Calculated properties

white tin (Sn) (uniaxially strained by -1.2% along [001]) was studied in SCAN, where its density of electronic states g(E) within roughly 0.2 eV on either side of the Fermi level equals 0.455 states/eV per atom and its avg. Fermi velocity vF equals 13.33 10⁵ m/s.